| crystal | case | method | remark | result |
|---|---|---|---|---|
| stepped silicon (001)-(2×1) surface, rebonded SB edge structure, all other surface sites capped by H | reaction Sb(CH3)3(g) → Sb(CH3)2* + CH3* (dissociative adsorption) at two neighbouring rebonded atoms at a step's foot (bare Si and bare Si), 4.73 nm² supercell | HSE06-D3(BJ)//r2SCAN+rVV10 | r2SCAN+rVV10 missed its lab check on barriers | barrier height referenced to the adsorbed state 1.46 eV; transition state energy with respect to the isolated reactants -0.32 eV; reverse activation energy 3.02 eV |
| amorphous SiO2 film surface with an areal OH density of 4.1/nm² | reaction O-[C5H15N2Si]* + MoCl5 → O-MoCl4* + [C5H15N2Si]Cl at a full inhibitor layer of tris(dimethylamino)(methyl)silane (bound by SiMe(NMe2)3 + H* → SiC5H15N2* + C2H7N; 1.4 per nm²), surface cell area 1.45 nm² | rev-vdW-DF2//r2SCAN+rVV10 | not checked against measurements; one patch of a glass that a learned potential made; the adsorbed precursor is ionized, so this holds only at about one per cell; the slab has a lower form | surface reaction barrier starting from the adsorbed state 2.02 eV |